r2SCAN+rVV10 run on lanthanum-doped HfO2 in the polar Pca2_1 phase, La on 6.25% of cation sites with compensating V_O on 1.56% of O sites, in-plane cell vectors of the polar phase's (001) plane scaled by -3% biaxial strain, own orientation of lowest energy, one special quasi-random Hf30La2O63 cell (remark: not checked against measurements) finished: ΔE relative to the polar Pca2_1 film = -58.6 meV per formula unit
PBEsol run on polar orthorhombic (Pca21) Hf0.5Zr0.5O2 with Sn on 6.25% of the cation sites, clamped to the polar phase's (001) plane at +2% biaxial strain, in its own lowest orientation, one quasi-random Hf15Zr15Sn2O64 cell (remark: not checked against measurements) finished: ΔE relative to the polar Pca2_1 film = -12.0 meV per formula unit
LDA run on antipolar orthorhombic Pbca ZrO2 with an uncompensated oxygen-vacancy concentration of 1.56% of O sites, coherent with the polar phase's (111) plane at +2% biaxial strain, in its own energetically preferred orientation, Zr32O63 simulation cell (remark: not checked against measurements) finished: ΔE relative to the polar Pca2_1 film = -6.2 meV per formula unit
HSE06 on r2SCAN+rVV10 geometries run on polar orthorhombic (Pca21) ZrO2 with Al on 6.25% of the cation sites and Ta on 6.25% of the cation sites, in-plane cell vectors of the polar phase's (001) plane scaled by -2% biaxial strain, own orientation of lowest energy, one special quasi-random Zr28Al2Ta2O64 cell (remark: not checked against measurements) finished: ΔE relative to the polar Pca2_1 film = -12.5 meV per formula unit
LDA run on polar orthorhombic (Pca21) Hf0.5Zr0.5O2 with Ti on 12.5% of the cation sites, clamped to the polar phase's (111) plane at +2% biaxial strain, in its own lowest orientation, one quasi-random Hf14Zr14Ti4O64 cell (remark: not checked against measurements) finished: ΔE relative to the polar Pca2_1 film = 0.0 meV per formula unit
r2SCAN run on polar orthorhombic (Pca21) ZrO2, in-plane cell vectors of the polar phase's (011) plane scaled by +1% biaxial strain, own orientation of lowest energy (remark: not checked against measurements) finished: ΔE relative to the polar Pca2_1 film = 0.0 meV per formula unit
PBEsol run on Sc-doped monoclinic HfO2 (P21/c) with Sc on 6.25% of cation sites and charge-compensating vacancies on 1.56% of O sites, in-plane cell vectors of the polar phase's (001) plane scaled by +1% biaxial strain, own orientation of lowest energy, one special quasi-random Hf30Sc2O63 cell (remark: not checked against measurements) finished: ΔE relative to the polar Pca2_1 film = -57.9 meV per formula unit
PBEsol run on Sr-doped monoclinic ZrO2 (P21/c) with Sr on 6.25% of cation sites and charge-compensating vacancies on 3.12% of O sites, in-plane cell vectors of the polar phase's (001) plane scaled by +2% biaxial strain, own orientation of lowest energy, one special quasi-random Zr30Sr2O62 cell (remark: not checked against measurements; the monoclinic phase is strongly distorted) finished: ΔE relative to the polar Pca2_1 film = -44.7 meV per formula unit
HSE06 on r2SCAN+rVV10 geometries run on Ce-doped m-ZrO2 (P21/c), 12.5 cat% Ce, in-plane cell vectors of the polar phase's (001) plane scaled by +2% biaxial strain, own orientation of lowest energy, one special quasi-random Zr28Ce4O64 cell (remark: not checked against measurements) finished: ΔE relative to the polar Pca2_1 film = -77.7 meV per formula unit
PBEsol run on Zn-doped monoclinic Hf0.5Zr0.5O2 (P21/c) with Zn on 3.12% of cation sites and charge-compensating vacancies on 1.56% of O sites, in-plane cell vectors of the polar phase's (111) plane scaled by -2% biaxial strain, own orientation of lowest energy, one special quasi-random Zr16Hf15ZnO63 cell (remark: not checked against measurements; the monoclinic phase is strongly distorted) finished: ΔE relative to the polar Pca2_1 film = 1.5 meV per formula unit
r2SCAN+rVV10 run on yttrium-doped Hf0.5Zr0.5O2 in the polar Pca2_1 phase, Y on 12.5% of cation sites with compensating V_O on 3.12% of O sites, in-plane cell vectors of the polar phase's (111) plane scaled by -2% biaxial strain, own orientation of lowest energy, one special quasi-random Hf14Zr14Y4O62 cell (remark: not checked against measurements) finished: ΔE relative to the polar Pca2_1 film = -0.2 meV per formula unit
LDA run on antipolar orthorhombic Pbca HfO2 with cation fractions of 6.25% aluminum and 6.25% tantalum, in-plane cell vectors of the polar phase's (001) plane scaled by -2% biaxial strain, own orientation of lowest energy, one special quasi-random Hf28Al2Ta2O64 cell (remark: not checked against measurements) finished: ΔE relative to the polar Pca2_1 film = -24.2 meV per formula unit
r2SCAN+rVV10 run on tetragonal (P42/nmc) ZrO2 with Ga on 12.5% of the cation sites and compensating vacancies on 3.12% of the O sites, clamped to the polar phase's (111) plane at 0% biaxial strain, in its own lowest orientation, one quasi-random Zr28Ga4O62 cell (remark: this method missed its lab check; the polar phase is strongly distorted; the tetragonal cell is distorted, and is tetragonal only on average) finished: ΔE relative to the polar Pca2_1 film = -32.6 meV per formula unit
r2SCAN+rVV10 run on monoclinic (P21/c) HfO2 with La on 6.25% of the cation sites and Nb on 6.25% of the cation sites, clamped to the polar phase's (001) plane at +2% biaxial strain, in its own lowest orientation, one quasi-random Hf28La2Nb2O64 cell (remark: not checked against measurements) finished: ΔE relative to the polar Pca2_1 film = -54.2 meV per formula unit
r2SCAN+rVV10 run on antipolar orthorhombic Pbca HfO2 with cation fractions of 6.25% yttrium and 6.25% niobium, in-plane cell vectors of the polar phase's (001) plane scaled by +2% biaxial strain, own orientation of lowest energy, one special quasi-random Hf28Y2Nb2O64 cell (remark: not checked against measurements) finished: ΔE relative to the polar Pca2_1 film = -22.6 meV per formula unit
LDA run on antipolar orthorhombic (Pbca) Hf0.5Zr0.5O2 with Ba on 6.25% of the cation sites and compensating vacancies on 3.12% of the O sites, clamped to the polar phase's (001) plane at +2% biaxial strain, in its own lowest orientation, one quasi-random Hf15Zr15Ba2O62 cell (remark: not checked against measurements) finished: ΔE relative to the polar Pca2_1 film = -41.5 meV per formula unit
PBEsol run on polar orthorhombic (Pca21) Hf0.5Zr0.5O2 with La on 6.25% of the cation sites and Ta on 6.25% of the cation sites, in-plane cell vectors of the polar phase's (001) plane scaled by 0% biaxial strain, own orientation of lowest energy, one special quasi-random Hf14Zr14La2Ta2O64 cell (remark: not checked against measurements) finished: ΔE relative to the polar Pca2_1 film = 0.0 meV per formula unit
LDA run on Lu-doped monoclinic Hf0.5Zr0.5O2 (P21/c) with Lu on 6.25% of cation sites and charge-compensating vacancies on 1.56% of O sites, in-plane cell vectors of the polar phase's (111) plane scaled by 0% biaxial strain, own orientation of lowest energy, one special quasi-random Hf15Zr15Lu2O63 cell (remark: not checked against measurements; the monoclinic phase is strongly distorted) finished: ΔE relative to the polar Pca2_1 film = 52.3 meV per formula unit
r2SCAN run on Ba-doped monoclinic Hf0.5Zr0.5O2 (P21/c) with Ba on 3.12% of cation sites and charge-compensating vacancies on 1.56% of O sites, in-plane cell vectors of the polar phase's (111) plane scaled by +2% biaxial strain, own orientation of lowest energy, one special quasi-random Zr16Hf15BaO63 cell (remark: not checked against measurements) finished: ΔE relative to the polar Pca2_1 film = -11.7 meV per formula unit
HSE06 on r2SCAN+rVV10 geometries run on antipolar orthorhombic (Pbca) ZrO2 with La on 6.25% of the cation sites and compensating vacancies on 1.56% of the O sites, clamped to the polar phase's (001) plane at -1% biaxial strain, in its own lowest orientation, one quasi-random Zr30La2O63 cell (remark: not checked against measurements) finished: ΔE relative to the polar Pca2_1 film = -5.7 meV per formula unit
HSE06 on r2SCAN+rVV10 geometries run on beryllium-doped Hf0.5Zr0.5O2 in the polar Pca2_1 phase, Be on 3.12% of cation sites with compensating V_O on 1.56% of O sites, in-plane cell vectors of the polar phase's (111) plane scaled by +2% biaxial strain, own orientation of lowest energy, one special quasi-random Zr16Hf15BeO63 cell (remark: not checked against measurements) finished: ΔE relative to the polar Pca2_1 film = 0.0 meV per formula unit
PBEsol run on P42/nmc tetragonal ZrO2, Y on 12.5% of cation sites, compensating O vacancies on 3.12% of O sites, in-plane cell vectors of the polar phase's (001) plane scaled by 0% biaxial strain, own orientation of lowest energy, one special quasi-random Zr28Y4O62 cell (remark: the same calculation in r2SCAN+rVV10 missed its lab check; a more distorted form of the stress-free polar phase is lower; the tetragonal cell is distorted, and is tetragonal only on average) finished: ΔE relative to the polar Pca2_1 film = -23.0 meV per formula unit
LDA run on P42/nmc tetragonal Hf0.5Zr0.5O2, Sr on 3.12% of cation sites, compensating O vacancies on 1.56% of O sites, in-plane cell vectors of the polar phase's (001) plane scaled by -1% biaxial strain, own orientation of lowest energy, one special quasi-random Zr16Hf15SrO63 cell (remark: the same calculation in r2SCAN+rVV10 missed its lab check) finished: ΔE relative to the polar Pca2_1 film = 27.4 meV per formula unit
PBEsol run on barium-doped HfO2 in the polar Pca2_1 phase, Ba on 6.25% of cation sites with compensating V_O on 3.12% of O sites, in-plane cell vectors of the polar phase's (001) plane scaled by +2% biaxial strain, own orientation of lowest energy, one special quasi-random Hf30Ba2O62 cell (remark: not checked against measurements) finished: ΔE relative to the polar Pca2_1 film = -18.2 meV per formula unit